Computed values

Calculations on an O atom (bonded to 1 In, 1 Ga and 1 Zn; 2.93 Å from the defect) at interstitial H (charge -1; as H on metal; nearest metals In at 1.9 Å, In at 2.0 Å, Zn at 3.3 Å, Zn at 3.3 Å and Ga at 3.3 Å) in amorphous InGaZnO4 with LAK on r2SCAN geometries (remark: such values missed their lab check; a learned potential made the glass; usually not the lowest form at this charge) yield a C_Q(¹⁷O) of 4.85 MHz.